crystal  symmetry  system  theory  result  experimental value
rock-salt InN  Fm-3m  on the lattice of ScN  PET-OMAD-S (machine-learned potential)  polycrystalline shear modulus in the Voigt-Reuss-Hill approximation 134.3 GPa; VRH-averaged elastic modulus E 350.4 GPa; elastic stiffness constant C11 498.6 GPa; elastic stiffness constant C12 199.5 GPa; elastic stiffness constant C44 124.9 GPa; Poisson's ratio νH in the Hill approximation 0.305  -
In2AlP3  I-4m2  -  PET-OMat-S (machine-learned potential)  polycrystalline shear modulus in the Voigt-Reuss-Hill approximation 36.14 GPa; VRH-averaged elastic modulus E 91.69 GPa; elastic stiffness constant C11 122.3 GPa; elastic stiffness constant C12 27.20 GPa; elastic stiffness constant C13 49.93 GPa; elastic stiffness constant C33 95.90 GPa  -
AsCuS2  P3m1  -  PET-OMAD-S (machine-learned potential)  polycrystalline shear modulus in the Voigt-Reuss-Hill approximation 27.26 GPa; VRH-averaged elastic modulus E 74.29 GPa; elastic stiffness constant C11 126.2 GPa; elastic stiffness constant C12 69.40 GPa; elastic stiffness constant C13 67.48 GPa; elastic stiffness constant C33 151.4 GPa  -
Fe3NiB4  Pm  -  PET-OMat-S (machine-learned potential)  polycrystalline shear modulus in the Voigt-Reuss-Hill approximation 141.4 GPa; VRH-averaged elastic modulus E 358.6 GPa  -
ScB3O6  C2  -  MACE-MPA-0 (machine-learned potential)  polycrystalline shear modulus in the Voigt-Reuss-Hill approximation 23.69 GPa; VRH-averaged elastic modulus E 65.39 GPa  -
Ga4InN5  R-3m  -  MACE-MPA-0 (machine-learned potential)  polycrystalline shear modulus in the Voigt-Reuss-Hill approximation 101.8 GPa; VRH-averaged elastic modulus E 260.3 GPa; elastic stiffness constant C11 359.4 GPa; elastic stiffness constant C12 131.4 GPa; elastic stiffness constant C13 94.73 GPa; elastic stiffness constant C33 400.4 GPa  -
AlSb  F-43m  -  PBE  polycrystalline shear modulus in the Voigt-Reuss-Hill approximation 28.93 GPa; VRH-averaged elastic modulus E 72.58 GPa; elastic stiffness constant C11 76.68 GPa; elastic stiffness constant C12 35.61 GPa; elastic stiffness constant C44 36.39 GPa  shear modulus 33 GPa (polycrystal, 298 K), Young's modulus 79.4 GPa (zincblende, isotropic polycrystal average), C11 89.4 GPa (ZnS type, single crystal, adiabatic), C12 44.2 GPa (300 K), C44 41.5 GPa (single crystal, 298 K, adiabatic)
Hg2ZnSSe2  Cm  -  Stillinger-Weber (force field)  polycrystalline shear modulus in the Voigt-Reuss-Hill approximation 23.44 GPa; VRH-averaged elastic modulus E 62.50 GPa; Poisson's ratio νH in the Hill approximation 0.333; polycrystalline longitudinal elastic wave velocity vl 3.607 km/s; transverse elastic wave velocity in the polycrystal 1.804 km/s; Debye temperature (elastic) 205.4 K  -